Calculated properties

crystal	symmetry	system	method	remark	result
C10H6In2F4N4	No. 12	-	rVV10	doubtful	hole mass (harmonic mean over directions) 2.538 m_e
Mg2HgSe2Te	No. 8	-	GGA-PBEsol	doubtful	hole mass (harmonic mean over directions) 0.286 m_e
C14N2H6SeO	No. 1	-	HSE06+D3(BJ)	doubtful	hole mass (harmonic mean over directions) 0.661 m_e
Li2MgCdAs2	P-4m2	-	GGA-PBEsol	-	hole mass (harmonic mean over directions) 0.164 m_e; shear modulus (Hill average) 34.78 GPa; Young's modulus (Hill average) 84.95 GPa; elastic constant C11 99.71 GPa; elastic constant C12 24.04 GPa
AlBN2	No. 39	-	rev-vdW-DF2	-	hole mass (harmonic mean over directions) 1.000 m_e
RbVN2	No. 227	-	GGA-PBEsol	doubtful	hole mass (harmonic mean over directions) 0.254 m_e
C32H30O8S2	P-1	-	v2-sregTM	doubtful	hole mass (harmonic mean over directions) 5.424 m_e
YVS4	No. 88	-	TASK	-	hole mass (harmonic mean over directions) 1.618 m_e
AgNCO	No. 160	-	r²SCAN	-	hole mass (harmonic mean over directions) 1.255 m_e
MgLu2SiO6	R-3	-	r2SCAN+rVV10	doubtful	hole mass (harmonic mean over directions) 0.994 m_e
Na3TeF	No. 221	+1.5% biaxial strain parallel to (001)	LDA	-	hole mass (harmonic mean over directions) 0.724 m_e; energy relative to the unstrained cell 2.180 meV/atom; mean in-plane stress, positive in tension 1.172 GPa
Ca2HgO2I2	No. 12	same cell size and shape as Ca2HgO2Br2	MS2	-	hole mass (harmonic mean over directions) 0.528 m_e
SnO	Pmn21	+5.4% shear strain between [001] and [010]	TASK	-	hole mass (harmonic mean over directions) 0.732 m_e
ordered Al0.8In0.2P0.4Sb0.6	No. 44	-	r²SCAN	-	hole mass (harmonic mean over directions) 0.232 m_e
kyanite (Al2SiO5)	P-1	-	GGA-PBEsol	-	hole mass (harmonic mean over directions) 2.392 m_e
SiC2N4	No. 224	+3% biaxial strain parallel to (001)	mBJ	doubtful	hole mass (harmonic mean over directions) 1.152 m_e
LiFeF6	No. 148	-	GGA-PBEsol	doubtful	hole mass (harmonic mean over directions) 8.644 m_e; Poisson's ratio (Hill average) 0.274
Ne	No. 225	at 4 gigapascals	r2SCAN+rVV10	doubtful	hole mass (harmonic mean over directions) 3.272 m_e
Rb2ZnSnTe4	No. 121	-1% [001] uniaxial strain	GGA-PBEsol	-	hole mass (harmonic mean over directions) 0.649 m_e; energy relative to the unstrained cell 0.533 meV/atom; uniaxial stress, positive in tension -0.458 GPa
CH6BF4N3	No. 160	-	HISS	doubtful	hole mass (harmonic mean over directions) 3.980 m_e
ScAl2CNO	No. 166	-	GGA-PBEsol	doubtful: the gap is so narrow that the bands may be inverted	hole mass (harmonic mean over directions) 0.419 m_e
C22H32Se4	No. 2	same cell size and shape as C22H32S4	rVV10	-	hole mass (harmonic mean over directions) 1.277 m_e
SO2	No. 41	-	PBEsol+D3	-	hole mass (harmonic mean over directions) 1.596 m_e
Sn2TiS4Se2	No. 156	-	r2SCAN+D3(BJ)	-	hole mass (harmonic mean over directions) 0.525 m_e
hexagonal close-packed Ar	-	-	rVV10	doubtful	hole mass (harmonic mean over directions) 2.491 m_e
Zr2SnSSe5	Cm	-	r2SCAN+D3(BJ)	doubtful: the gap is so narrow that the bands may be inverted	hole mass (harmonic mean over directions) 0.595 m_e
SrPtH4	Immm	-	LDA	-	hole mass (harmonic mean over directions) 0.397 m_e; shear modulus (Hill average) 23.03 GPa; Young's modulus (Hill average) 59.95 GPa; Poisson's ratio (Hill average) 0.302; longitudinal speed of sound in a polycrystal 3.408 km/s
PbGeGa2F10	C2	-	PBEsol+D3(BJ)	doubtful	hole mass (harmonic mean over directions) 5.464 m_e
C6H3Br3	No. 15	-	rVV10	-	hole mass (harmonic mean over directions) 1.403 m_e
Sc3InAlN5	R3m	+1.5% biaxial strain in the (10-10) plane, other dimensions held	GGA-PBEsol	-	hole mass (harmonic mean over directions) 0.560 m_e; energy relative to the unstrained cell 7.354 meV/atom; mean in-plane stress, positive in tension 7.256 GPa
MgCdBeSnS4	I-4	-	GGA-PBEsol	-	hole mass (harmonic mean over directions) 0.441 m_e
Zn3Se2Te	I-4m2	+2% uniaxial strain along [100]	WC+SOC	-	hole mass (harmonic mean over directions) 0.142 m_e